Calculated properties

We ran DFT-r2SCAN on Ti8V2Fe (C2/m) and found that its mean Bader atomic volume of titanium is 14.5 Å3, its mean Bader atomic volume of vanadium is 20.6 Å3 and its mean Bader atomic volume of iron is 23.0 Å3.
When CaHI (P4/nmm) is calculated with r²SCAN+rVV10, the mean Bader atomic volume of calcium is 13.9 Å3, the mean Bader atomic volume of hydrogen is 11.1 Å3 and the mean Bader atomic volume of iodine is 45.3 Å3.
When K2HoWO4(PO4) (Ibca) is calculated with DFT-r2SCAN, the mean Bader atomic volume of potassium is 20.2 Å3, the mean Bader atomic volume of holmium is 12.4 Å3, the mean Bader atomic volume of tungsten is 12.0 Å3, the mean Bader atomic volume of phosphorus is 2.7 Å3 and the mean Bader atomic volume of oxygen is 16.9 Å3.
When Ti2Cu2Zn (I4/mmm) is calculated with DFT-r2SCAN, the mean Bader atomic volume of titanium is 12.7 Å3, the mean Bader atomic volume of copper is 15.4 Å3 and the mean Bader atomic volume of zinc is 13.0 Å3.